GeTiN2O (I4mm), same cell size and shape as HfTiN2O by PBEsol -> density of states within about 0.2 eV of the Fermi level 0.046 states/eV per atom
Y3N2 (R-3m) by LDA (VWN) -> density of states within about 0.2 eV of the Fermi level 0.660 states/eV per atom